Computed values

| Compound | Space group | Case | Method | γ_surf [J m-2] |
|---|---|---|---|---|
| Nb-Ru-Ni-Al compound NbRu2NiAl2 | Amm2 | (010)-oriented surface, d_slab = 8.4 Å | PBEsol | 2.23 |